Calculated properties

Cl_O defect in a-In-Ga-Zn-O with a cation ratio of In:Ga:Zn = 2:1:2, charge -1, as a chloride ion, with two electrons trapped near it, with Cl bonded to Zn at 2.28 Å, In at 2.56 Å, In at 2.63 Å by r²SCAN (remark: a learned potential made the glass; in a larger cell the conduction band may take its electrons) => wavenumber of the highest harmonic normal mode of the defect in a frozen host 298 1/cm, Bader effective charge of that Cl -0.66 e
clean Mo(110) single-crystal surface, ordered monolayer of the thiol C11H24OS (R-SH → RS* + ½ H2, R = 11-hydroxyundecyl), coverage 3.58 molecules nm⁻², 1 per surface cell by optB88-vdW on rev-vdW-DF2 geometries (remark: not checked against measurements) => average reaction energy per adsorbate (uncoated surface and gas as reference, negative = favourable) -3.80 eV
gaseous cod, name: 1,5-cyclooctadiene by ωB97X-D3(BJ) => minimum Hirshfeld charge on a single CH group -0.03 e, most positive stockholder (Hirshfeld) charge on a single CH moiety -0.02 e, minimum Hirshfeld charge on a single CH₂ group 0.02 e, most positive stockholder (Hirshfeld) charge on a single CH₂ moiety 0.03 e
gas-phase EI fragmentation GaClI₂ + e⁻ → [GaI₂]⁺ + Cl + 2e⁻ by r2SCAN-D4//ωB97X-D3(BJ) (remark: not checked against measurements) => thermochemical onset at 0 K 11.42 eV
3C-silicon carbide (F4̄3m, No. 216), B dopant on a Si site (B_Si), 3C polytype, charge 0, spin 1/2, about C3v symmetry, nucleus: C with 4 Si at 1.89 to 1.90 Å, 2.96 Å from the atom with the most spin, mean of 3 alike by HSE => principal ¹³C hyperfine coupling constant of smallest magnitude 9.24 MHz, intermediate-magnitude principal value of the ¹³C hyperfine tensor 9.45 MHz, largest-magnitude principal value of the ¹³C hyperfine tensor 23.8 MHz, part of the ¹³C hyperfine constant a_iso due to core-electron spin polarization -5.04 MHz
the gas-phase dissociative ionization e⁻ + GeH3(OMe) → GeH2(OMe)⁺ + H + 2 e⁻ by r2SCAN-D4//ωB97X-D3(BJ) (remark: not checked against measurements) => thermochemical onset at 0 K 10.76 eV
wurtzite-structure GaN containing 8.33 at.% magnesium and 8.33 at.% zirconium relative to total cations, (0001)-oriented film at 0% biaxial strain, single Ga₄₀Mg₄Zr₄N₄₈ special quasirandom structure by r2SCAN+rVV10 => average Bader charge of Ga 1.65 e, average Bader charge of Mg 1.70 e, average Bader charge of Zr 2.30 e, average Bader charge of N -1.71 e
La₃Sn₄ (Cmcm, No. 63), r²SCAN geometry, a < b < c setting by r²SCAN => ⟨v_F⟩ 4.20 ×10⁵ m/s
cluster of 2 Cu atoms on Rh(111), lowest-lying isomer found, unreacted with the support by GGA-PBEsol (remark: the same calculation in r2SCAN+rVV10 missed its lab check) => cluster binding energy per atom vs. separated adatoms on the surface (positive = bound) 0.13 eV, binding energy of one atom to the rest of the adsorbed cluster, relative to an isolated adatom (positive if bound) 0.26 eV, per-atom energy with the bulk metal as zero 0.52 eV, E_b/n relative to isolated gas-phase atoms (positive = bound) 3.56 eV
the gas-phase dissociative electron attachment e⁻ + PtI → Pt + I⁻ by ωB97M-V//ωB97X-D3(BJ) (remark: not checked against measurements; includes a large, rough spin-orbit shift; a ground state's spin is unsure) => thermochemical onset at 0 K -0.42 eV
gallium nitride, In dopant on a Ga site (In_Ga), charge-neutral by HSE => minimum principal value of the onsite force-constant tensor Φ_ii of the indium atom 18.9 eV/Å², intermediate principal on-site spring constant k_mid of indium 20.0 eV/Å², In self-force constant along the stiffest principal axis 20.0 eV/Å²
amorphous In-Ga-O with In:Ga = 3:1, O atom (bonded to 1 In and 2 Ga at 1.87 to 2.10 Å), sample 2, generated by quenching, no defect introduced by LAK on r2SCAN geometries (remark: such values missed their lab check; a learned potential made the glass) => ¹⁷O NMR quadrupolar coupling parameter C_Q 5.55 MHz